Calculated properties

At the HSE06 ΔSCF on r2SCAN+rVV10 geometries level, a surface Si atom (bonded to 3 Si, and to Ga of the adsorbate; 0.4 Å below the adsorbate-free surface's top heavy atom) beside intact adsorbed GaCl3 on bare Si(100), with buckled dimers (p(2×2)) (coverage 0.85 per nm²) (remark: its lab check passed, but had no case like this; partly dissociated, with a bond stretched by over 18%; at best metastable, as a reacted form is lower) shows a core-level Si 2p3/2 binding energy (from the vacuum level of the adsorbate-free surface, calibrated to one measured line) of 104.89 eV and a core-level Si 2p3/2 binding-energy shift (relative to the substrate's own line) of 0.60 eV.

According to HSE06 ΔSCF on r2SCAN+rVV10 geometries, a Si atom (in a molecule with no bond to the surface; bonded to 4 O) of intact adsorbed Si(OEt)4 on SiO$_{2}$ (amorphous, Si-CH$_{3}$ coverage 4.1 nm⁻²) (adsorption density 0.69 nm⁻²) (remark: its lab check passed, but had no case like this; one small patch, and a learned potential made the glass) has a core-level Si 2p3/2 binding energy (from the vacuum level of the adsorbate-free surface, calibrated to one measured line) of 106.92 eV and a core-level Si 2p3/2 binding-energy shift (relative to the substrate's own line) of -1.18 eV.